Calculated properties

According to PET-MAD-S 1.6+D3(BJ) (machine-learned potential), PoTeSe₄ (P2/m) has a volume of 28.5 Å³/atom. According to PET-OMAD-S (machine-learned potential), FeCrB₈ (P2/m) has a bulk modulus of 267 GPa. According to SevenNet-l3i5 (machine-learned potential), Na2HfO3 (C2/c) has a formation energy of -2.59 eV/atom. According to MACE-MPA-0 (machine-learned potential), ordered BaCaSi₀.₅Ge₀.₅Se₄ (Pm) has a formation energy of -1.35 eV/atom.